{"compound": "In4 S1 Se2", "space_group": "Pnnm", "method": "r²SCAN+rVV10", "G [GPa]": 18, "Young's modulus E [GPa]": 47}